First-principles data

At the HISS level, a slab cut parallel to the (110) plane of CrMnAl2 (≈10 Å thick, Al → Cd substitution at the outermost Al sites) shows a DOS near E_F (about ±0.2 eV) of 0.358 states/eV per atom.
According to DFT-r2SCAN, the YRhSb (110) surface (F-43m) (4.6 Å thick) has a DOS near E_F (about ±0.2 eV) of 0.700 states/eV per atom.
According to DFT-r2SCAN, the (100) surface of BaMn2Bi2 (I4/mmm) (9.1 Å film) (remark: not the ground state) has a DOS near E_F (about ±0.2 eV) of 0.660 states/eV per atom, a spin polarization near the Fermi level of -52.46 % and a max. atomic spin moment m_s of 4.053 μB.
At the HSE12s level, TiNbV (P4/nmm) shows a DOS near E_F (about ±0.2 eV) of 1.084 states/eV per atom.
At the r2SCAN+rVV10 level, the MoPd3 (100) surface (I4/mmm) (7.7 Å thick) shows a DOS near E_F (about ±0.2 eV) of 0.941 states/eV per atom.
At the mBEEF level, ScZnIn2 (Cmcm) shows a DOS near E_F (about ±0.2 eV) of 0.340 states/eV per atom.
According to DFT-PBEsol, the Sr6Pt2Au (11-20) surface (P-31m) (14.8 Å thick) (remark: doubtful) has a DOS near E_F (about ±0.2 eV) of 0.533 states/eV per atom.
At the DFT-r2SCAN level, the ZrRhPdAl (100) surface (I-4m2) (6.2 Å thick) shows a DOS near E_F (about ±0.2 eV) of 0.667 states/eV per atom.
According to DFT-r2SCAN, the ordered W0.5Mo0.5Al (110) surface (P4mm) (11.4 Å thick) has a DOS near E_F (about ±0.2 eV) of 0.422 states/eV per atom.
At the DFT-HSE06 level, the LaYNiCu (110) surface (Amm2) (8.5 Å thick) shows a DOS near E_F (about ±0.2 eV) of 0.800 states/eV per atom.
According to DFT-PBEsol, the Ti4Ru5Sn (101) surface (P4/mmm) (9.0 Å thick) has a DOS near E_F (about ±0.2 eV) of 0.491 states/eV per atom.
According to DFT-HSE06, MgNiP (P4/nmm) has a DOS near E_F (about ±0.2 eV) of 0.350 states/eV per atom.
At the r2SCAN+SOC level, the NbWB (001) surface (Cmcm) (7.9 Å thick) shows a DOS near E_F (about ±0.2 eV) of 0.556 states/eV per atom.
According to GAM, the (100) surface of U2Pd2Sn (P4/mbm) (3.7 Å film) has a DOS near E_F (about ±0.2 eV) of 1.975 states/eV per atom, a spin polarization near the Fermi level of 69.20 % and a max. atomic spin moment m_s of 2.935 μB.
At the DFT-r2SCAN level, the YHf2N3 (11-20) surface (P-3m1) (6.5 Å thick) shows a DOS near E_F (about ±0.2 eV) of 0.384 states/eV per atom.
According to DFT-PBEsol, a slab cut parallel to the (11-20) plane of Ni2AgIn2 (≈9 Å thick, Ag → Au substitution at the outermost Ag sites) (remark: doubtful) has a DOS near E_F (about ±0.2 eV) of 0.613 states/eV per atom.
At the DFT-HSE06 level, the (110) surface of La5As4S (I4/mmm) (9.1 Å film) shows a DOS near E_F (about ±0.2 eV) of 0.237 states/eV per atom.
At the DFT-r2SCAN level, SrRhZn (P4/nmm) shows a DOS near E_F (about ±0.2 eV) of 0.437 states/eV per atom.
At the DFT (LDA) level, the Mg2ScZn (100) surface (I4/mmm) (11.3 Å thick) (remark: doubtful) shows a DOS near E_F (about ±0.2 eV) of 0.765 states/eV per atom.
At the DFT-r2SCAN level, the Ni2SnSb (100) surface (Pmmn) (11.9 Å thick) shows a DOS near E_F (about ±0.2 eV) of 0.563 states/eV per atom.
According to DFT-PBEsol, a slab cut parallel to the (0001) plane of Sc2Ni6Si (thickness ≈ 11 Å, indices referred to the ordered cell) has a DOS near E_F (about ±0.2 eV) of 0.460 states/eV per atom.
At the rev-vdW-DF2 level, the BaPt2CuGa4 (10-10) surface (R-3m) (3.7 Å thick) shows a DOS near E_F (about ±0.2 eV) of 0.575 states/eV per atom.
According to DFT-r2SCAN, the lacunar spinel V4GeSe8 (001) surface (10.0 Å thick) has a DOS near E_F (about ±0.2 eV) of 0.455 states/eV per atom and a spin polarization near the Fermi level of 43.87 %.
At the DFT-PBEsol level, Ru2Co2NiAl5 (R-3m) shows a DOS near E_F (about ±0.2 eV) of 0.206 states/eV per atom, a Hill shear modulus of 122.8 GPa, a VRH-averaged elastic modulus E of 305.8 GPa, a C11 of 369.0 GPa, a C12 of 119.4 GPa and a C13 of 110.7 GPa.